Within DFT-r2SCAN, cubic Yb4Mg3Al intermetallic (Im-3m, #229) is found to have a mass density of 6.09 g/cm^3, an energy relative to the most stable decomposition products of 14 meV/atom, an E_coh of 2.27 eV per atom and a total density of states (TDOS) at E_F of 1.39 per eV per atom.

tetragonal potassium titanium selenide (K4TiSe4) (I-4, #82) was studied in DFT-PBE, where its formation enthalpy equals -1.17 eV per atom.

rhombohedral Sr2Rh3Ag intermetallic (R-3m, #166) was studied in DFT-PBEsol, where its mass density equals 8.52 g/cm^3 and its total density of states (TDOS) at E_F equals 0.97 per eV per atom.

Li5ON (R-3m) was studied in DFT-HSE06, where its theoretical direct gap E_g^dir equals 3.85 eV.

Within DFT-r2SCAN, trigonal Zn2OsC6N6 (P-31m, #162) is found to have a mass density of 3.90 g/cm^3, an energy relative to the most stable decomposition products of 185 meV/atom and an E_coh of 5.60 eV per atom.

Within r²SCAN+rVV10, Y3CrO4Se2 (P-3m1) (remark: the magnetic order is undecided) is found to have a total magnetic moment per atom of 0.30 μB per atom.

Within DFT-HSE06, orthorhombic Ag2RbBS3 (Pmmn, #59) is found to have a theoretical direct gap E_g^dir of 2.08 eV.

monoclinic AsSeI (C2/m, #12) was studied in diffusion Monte Carlo on cohesion (with LDA's fixed nodes), where its atomisation energy per atom calculated with diffusion QMC equals 2.32 eV per atom.

orthorhombic manganese iron cobalt boride (Mn2Fe3Co4B2) (Cmmm, #65) was studied in DFT-PBE, where its total magnetic moment per atom equals 1.70 μB per atom.

Within DFT-r2SCAN, cubic LaMg3 intermetallic (Fm-3m, #225) is found to have a shear modulus of elasticity of 29 GPa and an E of 70 GPa.

In experiments on CuInS2 (I-42d), the band gap is 1.5 eV (chalcopyrite, 298 K). chalcopyrite copper indium sulfide was studied in r²SCANh, where its theoretical energy band gap equals 1.09 eV.

orthorhombic HoAsS (Pnma, #62) was studied in DFT-PBE, where its formation enthalpy equals -1.56 eV per atom.

Within DFT-r2SCAN, orthorhombic ReLaO2N (Pnma, #62) is found to have a largest site-resolved magnetic moment of 0.97 Bohr magnetons, a saturation magnetic polarisation J_s of 0.00 T and an energy of the lowest non-ferromagnetic order relative to the ferromagnetic state of -42 meV per magnetic atom.

FeAlF5 (Immm) was studied in r²SCAN+U, where its total magnetic moment per atom equals 0.00 μB per atom.

triclinic P2Cl4 (diphosphorus tetrachloride) (P-1, #2) was studied in r²SCAN+D4, where its cell volume per atom equals 27.9 Å³ per atom.

monoclinic OsCrLaNaO6 (P2_1, #4) was studied in r²SCAN+U, where its cell volume per atom equals 11.6 Å³ per atom.

Within r²SCAN+rVV10, tetragonal MnMg4Te4S (I-4, #82) is found to have a formation enthalpy of -1.03 eV per atom.

Within DFT-HSE06, orthorhombic HfTl2O2F2 (Cmmm, #65) is found to have a theoretical direct gap E_g^dir of 3.95 eV, a mass density of 8.01 g/cm^3 and an energy relative to the most stable decomposition products of 45 meV/atom.

monoclinic strontium iron titanium oxide (Sr4Fe2Ti2O11) (Cc, #9) was studied in DFT-r2SCAN, where its mass density equals 5.04 g/cm^3, its energy relative to the most stable decomposition products equals 9 meV/atom and its E_coh equals 5.95 eV per atom.

tetragonal barium chromium antimonide (BaCrSb) (P4/nmm, #129) was studied in r²SCAN+rVV10, where its cell volume per atom equals 30.1 Å³ per atom.

Within r²SCAN+rVV10, trigonal bismuth thorium selenide (Bi2ThSe5) (P-3m1, #164) is found to have a cell volume per atom of 31.0 Å³ per atom.

orthorhombic barium chromium fluoride (BaCrF4) (Cmc2_1, #36) was studied in r²SCAN+U, where its total magnetic moment per atom equals 0.00 μB per atom.

Within DFT-r2SCAN, monoclinic yttrium palladium boride (YPd2B2) (C2/c, #15) is found to have a total magnetic moment per atom of 0.00 μB per atom.

tetragonal lanthanum thorium titanium nitride (La2ThTi2N6) (I4/mmm, #139) (spin-unpolarized) was studied in DFT-r2SCAN, where its shear modulus of elasticity equals 95 GPa and its E equals 242 GPa.

cubic LiRhIn2 intermetallic (Fm-3m, #225) was studied in DFT-r2SCAN, where its K_0 equals 104 GPa.

orthorhombic titanium zinc boride (Ti2ZnB2) (Pmmm, #47) was studied in DFT-r2SCAN, where its cell volume per atom equals 11.2 Å³ per atom.

Within DFT-r2SCAN, Sr6Ni2O9 (I4/m) is found to have a cell volume per atom of 15.2 Å³ per atom.

triclinic ordered PdSe1.5S0.5 (P-1, #2) was studied in r²SCAN+rVV10, where its cell volume per atom equals 21.2 Å³ per atom.

orthorhombic sodium copper phosphide (NaCu2P) (Cmcm, #63) was studied in DFT-PBEsol, where its mass density equals 4.80 g/cm^3 and its total density of states (TDOS) at E_F equals 0.29 per eV per atom.

Within r²SCAN+rVV10, monoclinic Cu2K2GeS4 (P2/c, #13) is found to have a mass density of 3.57 g/cm^3, an energy relative to the most stable decomposition products of 1 meV/atom and an E_coh of 3.77 eV per atom.

Within rev-vdW-DF2, tetragonal LuOBr (lutetium oxybromide) (P4/nmm, #129) is found to have a formation enthalpy of -2.95 eV per atom.

Within DFT-PBE, tetragonal sodium copper sulfide (NaCuS) (P4/nmm, #129) is found to have a cell volume per atom of 17.1 Å³ per atom.